Calculated properties

RPBE//rev-vdW-DF2 predicts that the decomposition step of surface-bound cyclic CH(CH$_2$CH$_3$)CH$_2$CH$_2$CH$_2$CH$_2$CH$_2$ to cyclic C(CH$_2$CH$_3$)CH$_2$CH$_2$CH$_2$CH$_2$CH$_2$ plus adsorbed H on Ru(10$\bar{1}$5) (remark: the reactant is unbound in this method, so this means little) has an E$_{TS}$ − E$_{IS}$, with the adsorbed reactant as initial state of 0.97 eV.